Calculated properties

We ran ωB97M-V//ωB97X-D3(BJ) on the gas-phase ion-pair formation e⁻ + YCp2(SH) → YCp(SH)⁺ + Cp⁻ + e⁻ (remark: not checked against measurements) and found that its thermodynamic threshold energy at 0 K is 8.35 eV.

When the gas-phase ion-pair formation e⁻ + PH2(hmds) → PH2⁻ + hmds⁺ (rearranged) + e⁻ (hmds: bis(trimethylsilyl)amido) is calculated with ωB97M-V//ωB97X-D3(BJ) (remark: not checked against measurements), the thermodynamic threshold energy at 0 K is 7.77 eV.